{"formula": "the reaction Ti(N(CH3)2)2(NH)* → Ti(HN(CH3)2)(N(CH3)2)N* on N/Ti-terminated TiN(100)", "xc": "r²SCAN+rVV10//rev-vdW-DF2", "remark": "this method puts whole depositions too far uphill", "energy of reaction with all species adsorbed separately [eV]": 1.05}
{"formula": "Lu5NiPb3", "sg": "No. 193", "case": "structure optimized with r2SCAN", "xc": "r²SCAN + SOC + Boltzmann transport with a constant mean free path", "remark": "not checked against measurements", "orbital MR (B ⊥ I, Bλ = 100 T nm, three-axis average) [%]": 5.0, "orbital MR (B ⊥ I, Bλ = 1000 T nm, three-axis average) [%]": 130, "orbital contribution to the longitudinal magnetoresistance at Bλ = 100 T nm, averaged over x, y and z [%]": 2.6, "orbital contribution to the longitudinal magnetoresistance at Bλ = 1000 T nm, averaged over x, y and z [%]": 41}
{"formula": "beta-N4Si3", "case": "Ti in an interstitial position (Ti_{i}), net magnetization 3 μB (q = +1), 2 μB (q = 0)", "xc": "HISS", "remark": "one charge is never the lowest (negative U); such values missed their lab check", "free-to-bound emission linewidth at 0 K (hole capture in charge state 0) [eV]": 0.61}
{"formula": "CF2 adsorbed on amorphous SiO2 with 4.1 F per nm²", "case": "coverage 0.69 per nm², reacted: its C on 1 O and 1 Si, inserted into a surface bond, and in the surface 1 Si-O bond opened", "xc": "r²SCAN+rVV10", "remark": "not checked against measurements; one small patch, and a learned potential made the glass; the surface is metastable, as it has a lower form; other products may be lower", "adsorption energy of the reacted state relative to the gas-phase molecule (negative if exothermic) [eV]": -1.74}